Relaxed structures from a DFT study of an ordered monolayer of the carboxylic acid C13H10O2 (R-COOH → RCOO* + ½ H2, R = biphenyl-4-yl) on bare Ni(111)

They can include metastable forms, forms that only their symmetry keeps from distorting, and reference structures, such as a clean host or a free molecule. Many lattices were held, and may come from another functional. Learned potentials proposed many of the starting structures, and made any amorphous part.

A slab (26 C, 18 H, 32 Ni and 4 O atoms, net moment 20.9 μB), relaxed in rev-vdW-DF2 with the first 16 atoms held:
80
Lattice="-7.3508 4.244 0 -2.4503 -4.244 0 0 0 36" pbc="T T F"
Ni -2.45 -2.829 1
Ni -6.126 -0.707 1
Ni -3.675 -0.707 1
Ni -1.225 -0.707 1
Ni -7.351 1.415 1
Ni -4.901 1.415 1
Ni -2.45 1.415 1
Ni -6.126 3.537 1
Ni -4.901 -1.415 3.001
Ni -2.45 -1.415 3.001
Ni -8.576 0.707 3.001
Ni -6.126 0.707 3.001
Ni -3.675 0.707 3.001
Ni -1.225 0.707 3.001
Ni -7.351 2.829 3.001
Ni -4.901 2.829 3.001
Ni -3.685 -2.119 5.005
Ni -1.222 -2.107 5.009
Ni -7.358 0.008 5.005
Ni -4.895 0.005 5.025
Ni -3.686 2.112 5.008
Ni -7.353 4.237 5.025
Ni -2.451 -0.023 5.056
Ni -6.106 2.135 5.055
Ni -2.453 -2.816 6.943
Ni -6.139 -0.712 6.943
Ni -7.346 1.426 6.966
Ni -2.458 1.405 6.966
Ni -8.559 -0.672 7.104
Ni -3.697 -0.74 7.105
Ni -1.223 -0.705 7.131
Ni -4.902 1.412 7.127
O -4.037 -0.875 9.01
O -8.608 -0.305 9.007
O -4.877 1.234 9.047
O -1.052 -0.634 9.051
C -4.52 0.144 9.62
C -7.28 3.851 9.621
C -4.669 0.07 11.095
C -7.286 4.028 11.095
H -4.362 -2.068 11.208
H -7.728 0.579 11.198
H -1.947 -0.962 11.291
H -5.014 2.189 11.28
C -4.542 -1.151 11.775
C -1.074 -0.582 11.825
C -8.612 0.283 11.769
C -4.911 1.245 11.819
C -4.64 -1.185 13.165
C -1.072 -0.492 13.213
C -8.627 0.395 13.159
C -4.98 1.207 13.208
H -4.543 -2.141 13.686
H -7.747 0.788 13.675
H -1.957 -0.806 13.773
H -5.141 2.134 13.763
C -9.748 -0.011 13.901
C -4.839 -0.005 13.902
C -9.75 0.031 15.39
C -4.873 -0.017 15.391
H -2.701 -2.073 15.531
H -6.872 -0.835 15.539
H -2.883 0.815 15.597
H -7.009 2.139 15.605
C -2.575 -3.007 16.084
C -6.001 -0.469 16.089
C -3.771 0.452 16.122
C -7.143 3.091 16.127
C -2.602 -2.987 17.48
C -6.03 -0.448 17.485
C -3.793 0.458 17.518
C -7.155 3.113 17.522
H -2.747 -2.036 17.996
H -6.924 -0.799 18.005
H -2.919 0.823 18.063
H -7.026 2.177 18.071
C -2.438 -4.17 18.203
C -4.924 0.011 18.203
H -2.452 -4.152 19.296
H -4.945 0.02 19.296

A slab (26 C, 18 H, 32 Ni and 4 O atoms, net moment 20.6 μB), relaxed in rev-vdW-DF2 with the first 16 atoms held:
80
Lattice="-1.2251 6.366 0 -6.1257 -2.122 0 0 0 36" pbc="T T F"
Ni -6.126 -0.707 1
Ni -3.675 -0.707 1
Ni -4.901 1.415 1
Ni -2.45 1.415 1
Ni -6.126 3.537 1
Ni -3.675 3.537 1
Ni -1.225 3.537 1
Ni -2.45 5.659 1
Ni -4.901 -1.415 3.001
Ni -6.126 0.707 3.001
Ni -3.675 0.707 3.001
Ni -1.225 0.707 3.001
Ni -4.901 2.829 3.001
Ni -2.45 2.829 3.001
Ni -3.675 4.951 3.001
Ni -1.225 4.951 3.001
Ni -4.91 -0.001 5.01
Ni -2.452 0.007 5.003
Ni -6.128 2.132 5.005
Ni -1.224 2.109 5.029
Ni -4.898 4.229 5.031
Ni -2.46 4.243 5.014
Ni -6.106 -2.114 5.058
Ni -3.655 2.128 5.055
Ni -3.685 -0.709 6.953
Ni -4.904 1.412 6.962
Ni -1.234 3.54 6.957
Ni -2.456 5.652 6.966
Ni -6.12 -0.682 7.115
Ni -2.465 1.381 7.112
Ni -6.14 3.515 7.12
Ni -3.667 3.552 7.124
O -6.265 -0.377 9.022
O -2.323 1.123 9.028
O -6.011 3.35 9.039
O -3.779 3.76 9.043
C -1.238 1.464 9.621
C -4.901 3.585 9.638
C -1.257 1.549 11.1
C -4.923 3.666 11.119
H -5.665 0.73 11.187
H -7.061 3.427 11.239
H -2.981 0.269 11.307
H -2.789 3.93 11.295
C -6.429 0.209 11.769
C -2.232 0.862 11.837
C -6.141 3.577 11.807
C -3.733 3.85 11.838
C -6.469 0.319 13.154
C -2.234 0.937 13.225
C -6.169 3.689 13.193
C -3.765 3.928 13.227
H -5.73 0.944 13.662
H -7.126 3.64 13.721
H -2.995 0.393 13.791
H -2.835 4.066 13.786
C -1.301 1.738 13.908
C -4.982 3.857 13.923
H -4.724 -0.442 15.376
C -1.335 1.846 15.38
C -5.017 3.976 15.404
H -0.939 3.976 15.413
H -1.728 -0.26 15.709
H -4.089 2.056 15.769
C -4.335 -1.246 16.006
C -1.124 3.082 16.015
C -1.582 0.717 16.18
C -4.515 2.955 16.223
C -4.367 -1.118 17.394
C -1.175 3.19 17.404
C -1.612 0.821 17.569
C -4.572 3.071 17.613
H -4.781 -0.212 17.84
H -1.029 4.166 17.871
H -1.788 -0.075 18.17
C -1.414 2.058 18.186
H -4.193 2.258 18.235
C -5.106 4.219 18.202
H -1.446 2.141 19.276
H -5.143 4.311 19.291

A slab (32 Ni atoms, net moment 20.6 μB), relaxed in rev-vdW-DF2 with the first 16 atoms held:
32
Lattice="-1.2251 6.366 0 -6.1257 -2.122 0 0 0 36" pbc="T T F"
Ni -6.126 -0.707 1
Ni -3.675 -0.707 1
Ni -4.901 1.415 1
Ni -2.45 1.415 1
Ni -6.126 3.537 1
Ni -3.675 3.537 1
Ni -1.225 3.537 1
Ni -2.45 5.659 1
Ni -4.901 -1.415 3.001
Ni -6.126 0.707 3.001
Ni -3.675 0.707 3.001
Ni -1.225 0.707 3.001
Ni -4.901 2.829 3.001
Ni -2.45 2.829 3.001
Ni -3.675 4.951 3.001
Ni -1.225 4.951 3.001
Ni -4.899 -0.001 5.018
Ni -2.448 -0.001 5.018
Ni -6.124 2.121 5.018
Ni -3.674 2.121 5.018
Ni -1.223 2.121 5.018
Ni -7.349 4.243 5.018
Ni -4.899 4.243 5.018
Ni -2.449 4.244 5.018
Ni -6.123 -0.709 7.02
Ni -3.673 -0.708 7.019
Ni -4.899 1.413 7.019
Ni -2.448 1.412 7.019
Ni -6.124 3.535 7.019
Ni -3.674 3.536 7.019
Ni -1.223 3.535 7.019
Ni -2.449 5.658 7.019

A slab (26 C, 18 H, 32 Ni and 4 O atoms, net moment 20.6 μB), relaxed in rev-vdW-DF2 with the first 16 atoms held:
80
Lattice="-1.2251 6.366 0 -6.1257 -2.122 0 0 0 36" pbc="T T F"
Ni -6.126 -0.707 1
Ni -3.675 -0.707 1
Ni -4.901 1.415 1
Ni -2.45 1.415 1
Ni -6.126 3.537 1
Ni -3.675 3.537 1
Ni -1.225 3.537 1
Ni -2.45 5.659 1
Ni -4.901 -1.415 3.001
Ni -6.126 0.707 3.001
Ni -3.675 0.707 3.001
Ni -1.225 0.707 3.001
Ni -4.901 2.829 3.001
Ni -2.45 2.829 3.001
Ni -3.675 4.951 3.001
Ni -1.225 4.951 3.001
Ni -4.898 0.011 4.999
Ni -2.429 0.01 5.034
Ni -6.118 2.119 5.019
Ni -1.237 2.123 4.997
Ni -7.344 4.219 5.037
Ni -4.898 4.245 4.994
Ni -3.671 2.115 5.07
Ni -2.471 4.251 5.059
Ni -6.121 -0.704 6.936
Ni -3.672 -0.675 6.938
Ni -1.233 3.545 6.965
Ni -6.108 3.571 7.036
Ni -4.932 1.365 7.089
Ni -2.43 1.439 7.105
Ni -3.692 3.564 7.065
Ni -2.424 5.659 7.156
O -4.916 3.649 8.756
O -5.123 1.416 9.034
O -2.167 1.491 9.015
O -2.355 5.84 9.095
C -5.021 2.588 9.514
C -1.576 0.543 9.645
H -4.703 4.917 10.848
C -5.013 2.784 10.975
C -1.414 0.71 11.112
H -2.273 2.688 11.11
H -5.32 0.689 11.4
H -1.711 5.152 11.411
C -4.813 4.063 11.521
C -1.856 1.891 11.729
C -5.178 1.683 11.83
C -2.059 6.067 11.893
C -4.757 4.23 12.9
C -1.766 2.037 13.108
C -5.145 1.863 13.207
H -3.379 -1.134 13.313
C -0.718 -0.133 13.271
H -2.126 2.954 13.583
C -4.921 3.134 13.768
H -5.263 0.997 13.865
C -1.202 1.025 13.901
H -1.486 5.445 13.875
C -4.855 3.306 15.234
H -3.221 4.724 15.169
C -1.137 1.181 15.378
H -5.106 -0.783 15.463
H -3.279 1.056 15.635
H -6.479 1.932 15.662
C -3.912 4.173 15.812
C -6.035 -0.785 16.039
C -2.317 1.184 16.137
C -5.723 2.599 16.085
C -3.822 4.312 17.195
C -5.99 -0.619 17.423
C -2.268 1.317 17.525
C -5.65 2.759 17.468
H -3.063 4.973 17.62
H -5.026 -0.479 17.915
C -4.696 3.61 18.028
H -3.196 1.295 18.099
H -6.351 2.217 18.107
C -1.042 1.484 18.172
H -4.633 3.726 19.113
H -1.006 1.6 19.258

A slab (26 C, 18 H, 40 Ni and 4 O atoms, net moment 25.1 μB), relaxed in rev-vdW-DF2 with the first 20 atoms held:
88
Lattice="-12.2514 0 0 0 -4.244 0 0 0 36" pbc="T T F"
Ni -9.801 -2.829 1
Ni -7.351 -2.829 1
Ni -4.901 -2.829 1
Ni -2.45 -2.829 1
Ni 0 -2.829 1
Ni -11.026 -0.707 1
Ni -8.576 -0.707 1
Ni -6.126 -0.707 1
Ni -3.675 -0.707 1
Ni -1.225 -0.707 1
Ni -11.026 -3.537 3.001
Ni -8.576 -3.537 3.001
Ni -6.126 -3.537 3.001
Ni -3.675 -3.537 3.001
Ni -1.225 -3.537 3.001
Ni -9.801 -1.415 3.001
Ni -7.351 -1.415 3.001
Ni -4.901 -1.415 3.001
Ni -2.45 -1.415 3.001
Ni 0 -1.415 3.001
Ni -12.25 -4.239 5.038
Ni -9.815 -4.243 5.028
Ni -7.356 -4.22 5.019
Ni -4.9 -4.222 5.014
Ni -2.437 -4.243 5.02
Ni -11.021 -2.097 5.02
Ni -8.561 -2.121 5.027
Ni -6.127 -2.118 5.036
Ni -3.688 -2.12 5.019
Ni -1.227 -2.098 5.016
Ni -6.127 -0.687 6.949
Ni -12.248 -2.808 6.951
Ni -9.801 -2.821 6.981
Ni -2.447 -2.821 6.972
Ni -8.575 -0.698 6.981
Ni -3.677 -0.7 6.972
Ni -7.367 -2.826 7.146
Ni -4.88 -2.828 7.119
Ni -11.008 -0.704 7.146
Ni -1.243 -0.704 7.122
O -4.957 -2.591 9.026
O -1.165 -0.454 9.028
O -7.229 -2.596 9.059
O -11.143 -0.486 9.061
C -6.086 -2.355 9.592
C -0.032 -0.237 9.596
H -2.157 -3.368 10.817
H -3.948 -1.256 10.801
C -0.05 -3.827 10.922
C -6.058 -1.697 10.916
H -10.186 -4.083 11.262
H -8.174 -1.932 11.265
C -1.245 -3.279 11.414
C -4.856 -1.156 11.401
C -11.117 -3.668 11.657
C -7.238 -1.525 11.655
C -1.253 -2.592 12.623
C -4.837 -0.467 12.607
C -11.14 -2.994 12.872
C -7.204 -0.85 12.87
H -3.9 -0.012 12.938
H -2.186 -2.132 12.96
H -10.213 -2.913 13.447
C -0.079 -2.442 13.386
H -8.127 -0.76 13.447
C -6.006 -0.305 13.376
H -8.073 -3.285 14.646
H -10.25 -1.184 14.64
C -5.976 -3.832 14.669
C -0.098 -1.725 14.679
H -3.871 -4.199 15.044
H -2.201 -2.084 15.069
C -7.135 -3.242 15.206
C -11.184 -1.138 15.207
C -4.783 -3.72 15.408
C -1.284 -1.608 15.427
C -7.107 -2.567 16.425
C -11.2 -0.465 16.428
C -4.752 -3.043 16.627
C -1.304 -0.932 16.645
H -8.021 -2.105 16.809
H -10.282 -0.004 16.805
C -5.913 -2.46 17.142
H -3.811 -2.975 17.18
H -2.241 -0.86 17.205
C -0.138 -0.355 17.153
H -0.155 -4.058 18.102
H -5.886 -1.918 18.089

A slab (26 C, 18 H, 40 Ni and 4 O atoms, net moment 26 μB), relaxed in rev-vdW-DF2 with the first 20 atoms held:
88
Lattice="-7.3508 -4.244 0 1.2251 -6.366 0 0 0 36" pbc="T T F"
Ni -6.126 -9.195 1
Ni -4.901 -7.073 1
Ni -2.45 -7.073 1
Ni -6.126 -4.951 1
Ni -3.675 -4.951 1
Ni -1.225 -4.951 1
Ni -4.901 -2.829 1
Ni -2.45 -2.829 1
Ni 0 -2.829 1
Ni -1.225 -0.707 1
Ni -6.126 -7.781 3.001
Ni -3.675 -7.781 3.001
Ni -4.901 -5.659 3.001
Ni -2.45 -5.659 3.001
Ni 0 -5.659 3.001
Ni -6.126 -3.537 3.001
Ni -3.675 -3.537 3.001
Ni -1.225 -3.537 3.001
Ni -2.45 -1.415 3.001
Ni 0 -1.415 3.001
Ni -4.903 -8.478 5.022
Ni -3.688 -6.363 5.039
Ni -1.227 -6.356 5.022
Ni -4.893 -4.252 5.009
Ni -7.348 -4.245 4.992
Ni -0.012 -4.241 5.04
Ni -3.672 -2.123 4.992
Ni -1.217 -2.13 5.01
Ni -6.129 -6.389 5.058
Ni -2.454 -4.267 5.057
Ni -6.115 -9.209 6.981
Ni -3.673 -9.193 6.979
Ni -2.439 -7.087 6.981
Ni -6.143 -4.928 6.968
Ni -2.467 -2.806 6.967
Ni -1.222 -0.705 6.979
Ni -4.885 -7.099 7.121
Ni -1.209 -4.977 7.12
Ni -3.691 -4.932 7.115
Ni -0.015 -2.811 7.119
O -4.741 -7.039 9.049
O -4.096 -4.865 9.007
O -1.071 -4.922 9.047
O -0.417 -2.75 9.013
C -4.554 -5.902 9.611
C -0.88 -3.787 9.613
C -4.949 -5.759 11.031
H -4.814 -3.606 11.007
C -1.276 -3.649 11.033
H -1.142 -1.496 11.016
H -5.186 -7.88 11.338
H -1.512 -5.772 11.333
C -5.089 -4.483 11.599
C -1.415 -2.375 11.605
C -5.269 -6.891 11.795
C -1.594 -4.784 11.793
C -5.573 -4.345 12.895
C -1.898 -2.242 12.903
C -5.74 -6.745 13.094
C -2.064 -4.643 13.093
H -5.658 -3.345 13.33
H -1.984 -1.244 13.341
H -2.369 -5.534 13.649
H -6.046 -7.634 13.653
C -5.924 -5.471 13.665
C -2.247 -3.371 13.669
H -6.256 -9.799 14.58
H -2.576 -7.7 14.598
C -6.518 -5.326 15.01
C -2.84 -3.231 15.016
C -6.074 -10.567 15.337
C -3.621 -2.108 15.349
H -5.741 -7.199 15.773
H -2.063 -5.109 15.768
C -6.354 -6.321 15.991
C -2.677 -4.232 15.991
C -2.982 -8.354 16.608
C 0.692 -6.194 16.596
H -3.589 -7.474 16.839
H 0.086 -5.312 16.822
C -6.945 -6.196 17.247
C -3.27 -4.116 17.247
C -4.038 -2.993 17.563
C -0.361 -0.827 17.557
H -6.802 -6.983 17.992
H -3.128 -4.909 17.986
H -4.509 -2.907 18.544
H -0.83 -0.732 18.539

A slab (26 C, 18 H, 40 Ni and 4 O atoms, net moment 25.3 μB), relaxed in rev-vdW-DF2 with the first 20 atoms held:
88
Lattice="-12.2514 0 0 0 -4.244 0 0 0 36" pbc="T T F"
Ni -9.801 -2.829 1
Ni -7.351 -2.829 1
Ni -4.901 -2.829 1
Ni -2.45 -2.829 1
Ni 0 -2.829 1
Ni -11.026 -0.707 1
Ni -8.576 -0.707 1
Ni -6.126 -0.707 1
Ni -3.675 -0.707 1
Ni -1.225 -0.707 1
Ni -11.026 -3.537 3.001
Ni -8.576 -3.537 3.001
Ni -6.126 -3.537 3.001
Ni -3.675 -3.537 3.001
Ni -1.225 -3.537 3.001
Ni -9.801 -1.415 3.001
Ni -7.351 -1.415 3.001
Ni -4.901 -1.415 3.001
Ni -2.45 -1.415 3.001
Ni 0 -1.415 3.001
Ni -9.787 -4.241 5.015
Ni -7.346 -4.236 5.035
Ni -2.448 -4.234 5.025
Ni -11.028 -2.123 4.989
Ni -8.576 -2.102 5.006
Ni -6.124 -2.092 5.015
Ni -3.677 -2.091 5.03
Ni -1.24 -2.116 5.041
Ni -0.011 -0.005 5.014
Ni -4.909 -4.234 5.05
Ni -7.36 -2.804 6.948
Ni -12.214 -2.84 6.974
Ni -9.81 -2.825 6.977
Ni -4.932 -2.773 6.968
Ni -2.452 -2.822 7.024
Ni -11.013 -0.712 6.974
Ni -8.595 -0.702 7.093
Ni -3.66 -0.677 7.073
Ni -1.166 -0.742 7.092
Ni -6.124 -0.678 7.152
O -3.194 -3.822 8.738
O -8.543 -0.663 9.003
O -1.212 -0.622 9.041
O -6.274 -0.566 9.091
C -2.16 -4.137 9.476
C -7.436 -0.486 9.628
H -3.966 -2.52 10.705
C -2.083 -3.576 10.833
H -9.677 -4.069 10.927
C -7.543 -0.098 11.054
H -0.175 -0.254 11.229
C -3.099 -2.745 11.333
H -5.429 -0.235 11.447
C -8.801 -4.005 11.577
C -0.954 -3.84 11.624
C -6.406 -4.227 11.866
C -2.978 -2.19 12.602
C -8.915 -3.554 12.884
C -0.846 -3.285 12.891
H -3.752 -1.502 12.954
C -6.529 -3.783 13.179
H -9.893 -3.244 13.26
C -1.849 -2.441 13.407
H -12.232 -3.534 13.507
C -7.785 -3.436 13.714
H -5.635 -3.712 13.807
H -11.778 -1.829 14.706
C -1.697 -1.806 14.733
C -7.923 -2.948 15.101
H -6.035 -1.901 15.11
H -3.82 -1.609 15.104
C -0.421 -1.557 15.273
H -9.855 -3.869 15.427
C -2.816 -1.404 15.483
C -6.913 -2.176 15.7
C -9.072 -3.239 15.857
C -0.273 -0.928 16.508
C -2.67 -0.768 16.715
H -11.52 -0.744 16.899
C -7.041 -1.714 17.008
C -9.201 -2.778 17.167
C -1.396 -0.525 17.234
H -3.556 -0.457 17.273
H -6.257 -1.089 17.443
H -10.099 -3.023 17.741
C -8.187 -2.015 17.749
H -1.279 -0.015 18.192
H -8.292 -1.643 18.77

A slab (40 Ni atoms, net moment 25.2 μB), relaxed in rev-vdW-DF2 with the first 20 atoms held:
40
Lattice="-12.2514 0 0 0 -4.244 0 0 0 36" pbc="T T F"
Ni -9.801 -2.829 1
Ni -7.351 -2.829 1
Ni -4.901 -2.829 1
Ni -2.45 -2.829 1
Ni 0 -2.829 1
Ni -11.026 -0.707 1
Ni -8.576 -0.707 1
Ni -6.126 -0.707 1
Ni -3.675 -0.707 1
Ni -1.225 -0.707 1
Ni -11.026 -3.537 3.001
Ni -8.576 -3.537 3.001
Ni -6.126 -3.537 3.001
Ni -3.675 -3.537 3.001
Ni -1.225 -3.537 3.001
Ni -9.801 -1.415 3.001
Ni -7.351 -1.415 3.001
Ni -4.901 -1.415 3.001
Ni -2.45 -1.415 3.001
Ni 0 -1.415 3.001
Ni -9.8 -4.238 5.021
Ni -7.35 -4.24 5.02
Ni -4.902 -4.239 5.021
Ni -2.452 -4.237 5.021
Ni 0 -4.239 5.022
Ni -11.027 -2.117 5.019
Ni -8.576 -2.117 5.021
Ni -6.126 -2.118 5.023
Ni -3.676 -2.116 5.023
Ni -1.226 -2.117 5.022
Ni -9.802 -2.817 7.023
Ni -7.349 -2.82 7.025
Ni -4.902 -2.82 7.027
Ni -2.452 -2.817 7.026
Ni -0.001 -2.819 7.026
Ni -11.028 -0.697 7.023
Ni -8.576 -0.695 7.024
Ni -6.126 -0.697 7.026
Ni -3.676 -0.695 7.026
Ni -1.223 -0.696 7.025

A slab (13 C, 9 H, 24 Ni and 2 O atoms, net moment 15.6 μB), relaxed in rev-vdW-DF2 with the first 12 atoms held:
48
Lattice="-1.2251 6.366 0 -4.9006 0 0 0 0 36" pbc="T T F"
Ni -4.901 1.415 1
Ni -2.45 1.415 1
Ni -3.675 3.537 1
Ni -1.225 3.537 1
Ni -4.901 5.659 1
Ni -2.45 5.659 1
Ni -3.675 0.707 3.001
Ni -1.225 0.707 3.001
Ni -4.901 2.829 3.001
Ni -2.45 2.829 3.001
Ni -3.675 4.951 3.001
Ni -1.225 4.951 3.001
Ni -3.662 2.11 5.023
Ni -1.234 2.113 5.013
Ni -4.9 4.238 4.998
Ni -2.452 4.258 5.034
Ni -1.232 6.352 5.018
Ni -2.442 0.001 5.054
Ni -4.892 1.417 6.954
Ni -3.69 3.531 6.991
Ni -1.217 3.527 6.986
Ni -4.907 5.634 6.99
Ni -2.467 1.42 7.13
Ni -2.448 5.629 7.155
O -2.199 1.467 9.036
O -2.253 5.887 9.069
C -1.375 0.647 9.584
C -0.703 1.085 10.829
H -1.662 3.019 10.828
H -5.684 5.635 11.043
C -0.911 2.387 11.31
C -4.644 0.267 11.448
C -5.051 2.869 12.368
C -3.894 0.756 12.511
H -5.235 3.877 12.743
H -3.111 0.131 12.947
C -4.066 2.072 12.981
H -3.241 4.638 13.255
C -3.2 2.624 14.044
C -2.868 3.991 14.053
C -2.644 1.803 15.041
C -2.013 4.521 15.019
H -1.756 5.584 14.986
H -2.897 0.74 15.072
C -1.781 2.33 16.002
C -1.46 3.69 15.996
H -5.673 4.096 16.742
H -1.355 1.672 16.765

A slab (13 C, 9 H, 24 Ni and 2 O atoms, net moment 14.8 μB), relaxed in rev-vdW-DF2 with the first 12 atoms held:
48
Lattice="-7.3508 0 0 0 -4.244 0 0 0 36" pbc="T T F"
Ni -4.901 -2.829 1
Ni -2.45 -2.829 1
Ni 0 -2.829 1
Ni -6.126 -0.707 1
Ni -3.675 -0.707 1
Ni -1.225 -0.707 1
Ni -6.126 -3.537 3.001
Ni -3.675 -3.537 3.001
Ni -1.225 -3.537 3.001
Ni -4.901 -1.415 3.001
Ni -2.45 -1.415 3.001
Ni 0 -1.415 3.001
Ni -7.35 -4.226 5.023
Ni -2.45 -4.226 5.022
Ni -6.142 -2.124 5.034
Ni -3.661 -2.122 5.028
Ni -1.224 -2.122 5.04
Ni -4.901 -0.002 4.998
Ni -4.9 -2.83 6.987
Ni -6.108 -0.701 6.992
Ni -3.691 -0.7 6.989
Ni -1.221 -0.694 6.958
Ni -2.468 -2.825 7.132
Ni -7.328 -2.83 7.15
O -2.373 -2.62 9.043
O -0.105 -2.721 9.078
C -1.24 -2.503 9.636
C -1.25 -2.025 11.038
H -3.33 -1.458 10.965
H -6.515 -2.452 11.381
C -2.429 -1.49 11.582
C -0.077 -2.032 11.807
C -2.428 -0.969 12.87
C -0.089 -1.519 13.099
H -3.34 -0.509 13.263
H -6.527 -1.559 13.7
C -1.261 -0.976 13.658
H -6.593 -3.91 14.933
C -1.269 -0.419 15.027
H -3.292 -1.05 15.468
C -0.134 -4.02 15.555
C -2.413 -0.516 15.838
C -0.148 -3.483 16.841
C -2.425 -4.229 17.127
H -6.615 -2.963 17.221
C -1.295 -3.582 17.633
H -3.321 -0.086 17.745
H -1.308 -3.152 18.637

A slab (13 C, 9 H, 24 Ni and 2 O atoms, net moment 15.6 μB), relaxed in rev-vdW-DF2 with the first 12 atoms held:
48
Lattice="-1.2251 6.366 0 -4.9006 0 0 0 0 36" pbc="T T F"
Ni -4.901 1.415 1
Ni -2.45 1.415 1
Ni -3.675 3.537 1
Ni -1.225 3.537 1
Ni -4.901 5.659 1
Ni -2.45 5.659 1
Ni -3.675 0.707 3.001
Ni -1.225 0.707 3.001
Ni -4.901 2.829 3.001
Ni -2.45 2.829 3.001
Ni -3.675 4.951 3.001
Ni -1.225 4.951 3.001
Ni -3.674 2.137 5.033
Ni -1.22 2.118 4.998
Ni -2.455 4.231 5.016
Ni -6.107 6.354 5.023
Ni -3.68 6.359 5.009
Ni -4.89 4.247 5.055
Ni -2.432 5.665 6.947
Ni -4.912 1.411 6.992
Ni -2.438 1.408 6.983
Ni -1.227 3.516 6.991
Ni -4.911 5.667 7.131
Ni -3.67 3.508 7.152
O -4.54 5.759 9.021
O -3.433 3.775 9.063
C -3.706 4.935 9.549
H -2.513 1.033 10.634
C -2.935 5.398 10.725
H -1.917 3.518 11.002
C -1.792 0.374 11.126
C -2.008 4.55 11.352
C -0.953 0.855 12.123
H -1.045 1.895 12.438
C -1.181 5.038 12.356
C -0.016 0.021 12.759
H -5.335 4.377 12.802
H -4.01 2.575 12.999
C -4 0.557 13.787
C -3.637 1.917 13.788
C -2.752 2.429 14.735
H -2.477 3.487 14.696
H -4.938 5.035 14.817
C -4.662 6.093 14.774
C -2.54 0.234 15.713
C -2.192 1.587 15.699
H -1.479 1.979 16.428
H -3.335 5.934 16.465
